Si(100)-(2×1) with one OH and one H coadsorbed on each dimer in a non-alternating arrangement along the row, Ti atom (bonded to 4 O, and to O of the surface) of intact adsorbed Ti(OMe)4, coverage 0.85 × 10¹⁴ cm⁻² | HSE06 ΔSCF on r2SCAN+rVV10 geometries (remark: its lab check passed, but had no case like this; the surface is metastable, as it has a lower form; its calibration, in a metal, may not carry over; at best metastable, as a reacted form is lower; less sure, as electrons probably drifted into a level that the hole pulls down; less sure for a transition metal in a compound) | BE(Ti 2p3/2) relative to E_vac of the surface prior to adsorption (single-line experimental calibration): 462.00 eV
reaction PtCl2(CO)2* → PtCl2(CO)* + CO* on Si-terminated PtSi(011) (axes b < a < c) precovered with 5.7 I per nm², supercell area of 1.58 nm² | rev-vdW-DF2 (remark: this method missed its lab check on clean surfaces' barriers; the surface itself rearranges; the layer rearranges into a higher form than its reference, and a lower one may exist; getting through the layer probably has a higher barrier; only an estimate, as no saddle converged) | apparent activation energy relative to the gas-phase reactant: 0.83 eV
hydroxylated α-cristobalite SiO2(101) (single silanols, 4.9 OH/nm²), band of the Si-O stretch of OH bonded to Si (mixed with the bend of OH bonded to Si; motion of the slab's own bonds; 8 modes per cell) at the reacting site before the step O-H* + SiMe3Cl → O-SiMe2Cl* + CH4, 1.6 nm² surface cell | r2SCAN+rVV10 (remark: such values missed their lab check in r2SCAN+rVV10) | position of the band's lowest-lying mode in the harmonic approximation: 890 cm⁻¹ | harmonic wavenumber of the highest mode in the band: 957 cm⁻¹ | harmonic wavenumber for polarization perpendicular to the surface: 926 cm⁻¹ | harmonic frequency ω as probed by a surface-parallel IR field: 914 cm⁻¹
MoN [No. 62], point defect Pd_Mo | PBEsol on r2SCAN geometries (remark: not checked against measurements; the perfect host can distort, which makes this less sure) | solution energy of Pd relative to bulk Pd and bulk Mo: 2.94 eV